Simulation summary

Formula & Symmetry & System & Theory & Remark & Result \\
\hline
hexagonal Ag$_2$CuSn & P$\bar{6}$m2, #187 & pressure: 8 GPa & PBEsol & - & N(E) within ~0.2 eV of E$_F$ 0.313 states/eV per atom \\
HfWSi & P3m1 & - & WC & - & N(E) within ~0.2 eV of E$_F$ 0.484 states/eV per atom; ⟨v$_F$⟩ 3.488 10⁵ m/s \\
trigonal Cd$_2$CuMgS$_4$ & P3m1, #156 & - & PBE & - & N(E) within ~0.2 eV of E$_F$ 0.417 states/eV per atom \\
hexagonal GeNi$_2$ & P6$_3$/mmc, #194 & pressure: 15 GPa & PBEsol & - & N(E) within ~0.2 eV of E$_F$ 0.559 states/eV per atom \\
CGeTi$_2$ MAX phase & P6$_3$/mmc, #194 & - & PBEsol & - & N(E) within ~0.2 eV of E$_F$ 0.408 states/eV per atom \\
tetragonal CuO$_2$Sn & P4mm, #99 & (001) plane strained biaxially by +1% & rev-vdW-DF2 & - & N(E) within ~0.2 eV of E$_F$ 0.432 states/eV per atom; ⟨v$_F$⟩ 3.199 10⁵ m/s; energy relative to the unstrained structure 2.383 meV/atom; ⟨σ$_∥$⟩ (tension positive) 1.745 GPa \\
orthorhombic CoFeMnNi$_5$ & Pmmm, #47 & - & r2SCAN & - & N(E) within ~0.2 eV of E$_F$ 0.450 states/eV per atom; degree of spin polarisation around E$_F$ -36.09 %; largest atomic spin magnetic moment 3.482 Bohr magnetons \\
tetragonal NiRuSi$_2$ & P4/mmm, #123 & pressure: 6 GPa & PW91 & - & N(E) within ~0.2 eV of E$_F$ 0.317 states/eV per atom; ⟨v$_F$⟩ 4.970 10⁵ m/s \\
tetragonal CaCu$_2$O$_4$Sr & I4/mmm, #139 & (001) plane strained biaxially by -0.5% & PBE & - & N(E) within ~0.2 eV of E$_F$ 0.187 states/eV per atom; energy relative to the unstrained structure 1.064 meV/atom \\
hexagonal Cd$_3$N & P6$_3$22, #182 & - & AM05 & - & N(E) within ~0.2 eV of E$_F$ 0.340 states/eV per atom \\
orthorhombic NbO$_4$V & Cmmm, #65 & - & PBE & - & N(E) within ~0.2 eV of E$_F$ 0.559 states/eV per atom; degree of spin polarisation around E$_F$ 82.86 %; largest atomic spin magnetic moment 1.222 Bohr magnetons \\
tetragonal CoS$_4$Sn$_2$Zn & P4/mmm, #123 & - & optB86b-vdW & - & N(E) within ~0.2 eV of E$_F$ 0.550 states/eV per atom; degree of spin polarisation around E$_F$ -72.08 % \\
trigonal AgIn & P3m1, #156 & - & PBE & doubtful & N(E) within ~0.2 eV of E$_F$ 0.341 states/eV per atom; ⟨v$_F$⟩ 10.15 10⁵ m/s \\
Si4Ge3C & P-43m & +3% uniaxial strain along [111] & SCAN & - & N(E) within ~0.2 eV of E$_F$ 0.047 states/eV per atom \\
Mn6AgZnN2 & P4/mmm & +3% uniaxial strain along [110] & LAK & - & N(E) within ~0.2 eV of E$_F$ 0.359 states/eV per atom; degree of spin polarisation around E$_F$ -11.90 %; largest atomic spin magnetic moment 3.489 Bohr magnetons \\
NiAl2 & P-3m1 & +1.5% biaxial strain in the (0001) plane, other dimensions held & AM05 & - & N(E) within ~0.2 eV of E$_F$ 0.433 states/eV per atom \\
rhombohedral AgNi$_2$Sb & R$\bar{3}$m, #166 & pressure: 4.5 GPa & optB88-vdW & - & N(E) within ~0.2 eV of E$_F$ 0.559 states/eV per atom \\
trigonal Se$_6$SnVZr & P3m1, #156 & - & rev-vdW-DF2 & - & N(E) within ~0.2 eV of E$_F$ 0.379 states/eV per atom; degree of spin polarisation around E$_F$ 62.84 %; largest atomic spin magnetic moment 1.327 Bohr magnetons \\
AlZn & Pmma & - & PBE & - & N(E) within ~0.2 eV of E$_F$ 0.384 states/eV per atom \\
monoclinic CuNiS$_2$Se$_2$ & P2/m, #10 & uniaxial [001] strain of +1.5%, laterally clamped & optB88-vdW & - & N(E) within ~0.2 eV of E$_F$ 0.548 states/eV per atom \\
HfTi2N3 & P-3m1 & - & r2SCAN & - & N(E) within ~0.2 eV of E$_F$ 0.338 states/eV per atom \\
cubic BiTi & Fm$\bar{3}$m, #225 & - & PBEsol & - & N(E) within ~0.2 eV of E$_F$ 1.272 states/eV per atom; ⟨v$_F$⟩ 2.950 10⁵ m/s \\
tetragonal NbW$_7$ & P$\bar{4}$m2, #115 & uniaxially strained by +1.6% along [100] & PBE & doubtful & N(E) within ~0.2 eV of E$_F$ 0.451 states/eV per atom \\
monoclinic ordered PdGe$_{0.5}$Si$_{0.5}$ & P2$_1$/m, #11 & (010) plane strained biaxially by +2.25% & AM05 & - & N(E) within ~0.2 eV of E$_F$ 0.277 states/eV per atom \\
Si2CGe & R3m & +1.6% biaxial strain in the (0001) plane & PBEsol & - & N(E) within ~0.2 eV of E$_F$ 0.199 states/eV per atom \\
Heusler compound CrRu$_2$Si & - & - & PBE & not the ground state; doubtful & N(E) within ~0.2 eV of E$_F$ 0.238 states/eV per atom; degree of spin polarisation around E$_F$ 92.47 % \\
ZrTi3N4 & Pm-3m & +1% uniaxial strain along [001] & r2SCAN & - & N(E) within ~0.2 eV of E$_F$ 0.411 states/eV per atom \\
hexagonal NbSe$_2$Te$_2$Tl & P$\bar{6}$m2, #187 & - & r2SCAN+D3(BJ) & - & N(E) within ~0.2 eV of E$_F$ 1.091 states/eV per atom \\
monoclinic BCuSe$_2$ & Cm, #8 & pressure: 5 GPa & PBEsol & - & N(E) within ~0.2 eV of E$_F$ 0.375 states/eV per atom; ⟨v$_F$⟩ 4.072 10⁵ m/s \\
hexagonal LuMn$_5$ & P6/mmm, #191 & lattice parameters set to LuNi$_5$ values & PBEsol & - & N(E) within ~0.2 eV of E$_F$ 1.703 states/eV per atom; largest atomic spin magnetic moment 0.012 Bohr magnetons \\
trigonal MoReS$_2$Se$_2$ & P3m1, #156 & - & PBEsol & - & N(E) within ~0.2 eV of E$_F$ 0.486 states/eV per atom \\
monoclinic CGe$_3$Pb$_2$Si$_2$ & Pm, #6 & lattice parameters set to Sn$_2$Si$_2$CGe$_3$ values & r2SCAN & - & N(E) within ~0.2 eV of E$_F$ 0.072 states/eV per atom \\